According to PBEsol+U, orthorhombic Al2VO3(OH)3 in P212121, orthorhombic (remark: without LO-TO splitting) has a maximum zone-center phonon frequency (no LO-TO splitting) of 2329 cm-1.